formula  space group  case  theory  remark  result
Ge–O bond cleavage in Ge(OH)<sub>3</sub>-OSiH<sub>3</sub> (a cluster model of SiGe oxide) by aqueous OH⁻  -  1 M etchant, 2 more waters treated explicitly, associative channel  PBE0-D3(BJ)/SMD//B3LYP-D4  this method missed its lab check; the change with temperature is unreliable  decadic logarithm of the Eyring–Polanyi rate per bond in s⁻¹ at 80 °C with etchant at 1 mol dm⁻³ 6.9
ZnO  -  P<sub>O</sub> defect, total magnetic moment 0 μB for q = +5 and 1 μB for q = +4, metastable configuration at q = +5  HISS  it has rearranged away from the named sites; the same atoms are lower as another defect; one charge is never the lowest (negative U); an unsure charge correction; from an extrapolated curve; such barriers missed their lab check, and real ones can be far lower  classical thermal barrier for electron capture from the 1D configuration-coordinate model, starting charge state +5 0.00 eV; Marcus barrier for electron capture in charge state +5 0.00 eV; E<sub>b</sub> (Marcus), hole capture, q = +4 0.10 eV
(101) surface of α-cristobalite SiO<sub>2</sub> with 4.9 Q³ silanols/nm²  -  band of the Si-O stretch of OH bonded to Si (the higher in wavenumber of 2 such; one mode per cell) at the reacting site after the step O-H* + HfCp(NMe2)3 → O-Hf(C5H5)(NMe2)2* + HNMe2, simulation cell of 1.6 nm²  r2SCAN+rVV10  such values missed their lab check in r2SCAN+rVV10; the product may have lower forms  harmonic vibrational frequency 976 cm⁻¹; ω<sub>harm</sub> (D in place of H) 966 cm⁻¹
amorphous In-Zn oxide (In:Zn = 5:1)  -  O atom (neighbours In at 2.14 Å (which has 4 O), In at 2.21 Å (6 O), Zn at 2.28 Å (4 O), In at 2.33 Å (5 O)), defect-free, quenched sample 7, rearranged to a lower form, 1 eV broadening, energy scale calibrated to ZnO's measured peak  LAK with a full core hole on r2SCAN geometries  not checked against measurements; a learned potential made the glass  O K-edge absorption cross section at the 1st of 3 peaks 0.99 Mb; O K-edge absorption cross section at the 2nd of 3 peaks 0.63 Mb; O K-edge NEXAFS cross section at the 3rd of 3 maxima 0.50 Mb
amorphous Ga-Zn oxide (Ga:Zn = 1:1)  -  Zn atom (with a share of the trapped electrons; neighbours O at 1.94 and 1.98 Å; nearest metal Zn at 2.58 Å; 2.56 Å from the defect) at an O vacancy holding one H (charge -1; as H on metal; the missing O was bonded to 1 Ga and 3 Zn; nearest metals Ga at 1.8 Å, Zn at 2.6 Å, Zn at 2.6 Å, Zn at 2.7 Å and Ga at 2.8 Å)  r2SCAN  a learned potential made the glass; metals trap two of the electrons; includes a lasting rearrangement of the glass  additional s electron count in the atom's sphere compared with its defect-free value 0.08
AlN  -  Co<sub>Al</sub> defect, spin state with total moment 3 μB for defect charge -1 and 2 μB for defect charge -2  HISS  such values missed their lab check  emission linewidth at 0 K for hole capture by the -2 charge state 0.58 eV
bare CoSi2(111), ending in a Si-Co-Si trilayer  -  ordered monolayer of the thiol C12H26S (R-SH → RS* + ½ H2, R = dodecyl), 4.1 molecules/nm², 2 per cell  rev-vdW-DF2  not checked against measurements  energy of reaction per attached molecule starting from the unfunctionalised substrate and the gas (negative if downhill) -2.28 eV; ΔE<sub>rxn</sub> per unit area (vs uncoated surface + gas, negative if exothermic) -9.3 eV/nm²; work function Φ of the uncoated substrate 5.32 eV
gas-phase dissociative ionization e⁻ + Ti(SiH3)(NMe2)3 → Ti(NMe2)3 + SiH3⁺ + 2 e⁻  -  -  r2SCAN-D4//ωB97X-D3(BJ)  not checked against measurements  minimum energy thermochemically required for the reaction at 0 K 10.80 eV
hydroxylated monoclinic ZrO<sub>2</sub> (-111) facet with 4.5 μ-OH groups per nm²  -  C atom (in C7H10NZr; bonded to H, 2 C and Zr; one of 5 alike) of the adsorbed product of the step O-Zr(C5H5)(NMe2)2* → O-Zr(C5H5)(NMeCH2)* + HNMe2 (earlier: ZrCp(NMe2)3 binds at O-H and loses NMe2 as HNMe2), coverage 0.75 × 10¹⁴ cm⁻²  PBEsol ΔSCF on r2SCAN+rVV10 geometries  not checked against measurements; the product may have lower forms  C 1s XPS binding-energy shift vs. the C with H, 2 C and Zr neighbors in gas-phase CpZr(NMe2)3 -0.57 eV
amorphous 2:3:1 indium-gallium-zinc oxide  -  In atom (neighbours O at 2.05, 2.09, 2.13, 2.15 and 2.16 Å; nearest metal Zn at 3.03 Å; 2.49 Å from the defect) at an O vacancy holding one H (charge 0; as H on metal; the missing O was bonded to 1 In and 2 Ga; nearest metals Ga at 1.8 Å, Ga at 2.0 Å, In at 2.5 Å, In at 2.6 Å and Ga at 3.5 Å)  r2SCAN  not checked against measurements; a learned potential made the glass; it may ionize in a larger cell; this method's Ga and In couplings were 30 to 70% too small in two measured radicals; the isotropic part lacks core polarization; this form is never the stable one in HSE06  isotropic hyperfine parameter a for In-115 167 MHz; principal hyperfine parameter A<sub>ii</sub> of ¹¹⁵In (smallest in magnitude) 166 MHz; principal value of A(¹¹⁵In) with the second-largest magnitude 166 MHz; strongest principal hyperfine coupling to the indium-115 nucleus 169 MHz
diffusion of the interstitial F in bulk tetragonal MoSi2  -  -  RPBE  the same calculation in r2SCAN missed its lab check  E<sub>m</sub> 0.29 eV
unsupported (001) nanosheet comprising 6 cationic layers of orthorhombic Pca21-ZrO<sub>2</sub>  -  P ∥ c, 1×2 lateral cell, 2 OH⁻ on the positive end and 2 H⁺ on the negative end, 1 Zr replaced by La and 1 O replaced by F per 53 Å² cell, dopants in cation layer 1 counted from the positive face  r2SCAN+rVV10  not checked against measurements  site-averaged lanthanum effective coordination number 5.2; mean La bond distance 2.405 Å; mean La Bader charge 2.19 e; average number of cations coordinated to F 2; mean F bond distance 2.370 Å; mean F Bader charge -0.80 e
corundum (Al<sub>2</sub>O<sub>3</sub>)  -  Co<sub>i</sub> defect, charge +1, spin 1, about S6 symmetry, nucleus: O with 4 Al at 1.85 to 1.98 Å, 4.64 Å from the atom with the most spin, mean of 6 alike  HSE06  -  smallest-magnitude principal value of the ¹⁷O hyperfine tensor -0.48 MHz; principal component of A(¹⁷O) with the second-largest magnitude -0.49 MHz; oxygen-17 hyperfine interaction tensor eigenvalue farthest from zero -1.01 MHz; core spin-polarisation contribution to A<sub>iso</sub>(¹⁷O) 0.05 MHz
zinc blende Al0.67Sc0.33N with Zn on 8.33% of the cation sites and Si on 8.33% of the cation sites  -  stress-free, one quasi-random Al24Sc16Si4Zn4N48 cell  PBEsol  the same calculation in HSE06 missed its lab check  theoretical energy band gap (counting any defect levels) 1.99 eV
h-BN  P6<sub>3</sub>/mmc  C<sub>B</sub>–Si<sub>B</sub>, at the measured lattice, charge +1, spin 1/2, about C1 symmetry, nucleus: C with 3 N at 1.34 to 1.38 Å, part of the defect, 2.66 Å from the atom with the most spin  r2SCAN on HSE06 geometries  -  net spin within the atom's Voronoi cell 0.041 electrons
Cl-for-H exchanged 4H-SiC(0001) (6.1 per nm²) starting from one H on every top Si  -  reaction H(surface) + 1/2 Cl2(g) → Cl(surface) + 1/2 H2(g), cell area 0.98 nm²  r2SCAN+rVV10  this method missed its lab check on metals; on the hexagonally stacked one of this polytype's two terraces  average reaction energy from zero to this coverage -1.83 eV